We ran optB88-vdW//rev-vdW-DF2 on NH2 adlayer on the Al-terminated NiAl (100) facet (lateral cell area: 1.0 nm²) (remark: not checked against measurements; a forced packing, past saturation) and found that its E_form per adsorbate (mean, 16.1 nm⁻², reference states NH3(g), H2(g)) is -0.25 eV. When Si_i migration in niobium diboride [P6/mmm] is calculated with PBEsol on r²SCAN geometries (remark: not checked against measurements), the migration barrier within the (001) plane is 3.36 eV, the upper limit on the migration energy for diffusion in all three dimensions is 3.36 eV, the transition-state solution energy of Si, highest saddle, vs. elemental bulk Si is 11.06 eV, the energy of the true interstitial relative to the lowest-energy configuration, in which it occupies a host site is 2.88 eV and the interstitial migration energy Em along a path that never takes a substitutional site is 0.50 eV. When an O atom (bonded to 4 In; 3.57 Å from the defect) at interstitial H (charge +1; as a hydroxyl; nearest metals In at 2.6 Å, In at 2.8 Å, In at 2.9 Å, In at 2.9 Å and In at 3.1 Å) in amorphous oxide of In and Zn in the atomic ratio 5:1 is calculated with HSE06 on r²SCAN geometries (remark: such values missed their lab check; a learned potential made the glass; the sign means little, as η is near 1), the nuclear quadrupole coupling constant C_Q of ¹⁷O is -2.31 MHz. We ran r²SCAN with HSE06 band edges on Cr_i in zinc-blende boron phosphide (under the most favourable growth conditions for the dopant, Δμ_Cr = -0.51 eV relative to the elemental phase) (remark: a lower state may be missing; not checked against measurements) and found that its formation energy E_f of the defect with charge +1 for a Fermi level at the top of the valence band is 3.86 eV, its formation energy E_f of the defect with charge 0 for a Fermi level at the top of the valence band is 4.62 eV, its formation energy E_f of the defect with charge -1 for a Fermi level at the top of the valence band is 6.59 eV, its formation energy E_f of the defect with charge -2 for a Fermi level at the top of the valence band is 9.23 eV and its E_form (EF at midgap) is 4.62 eV.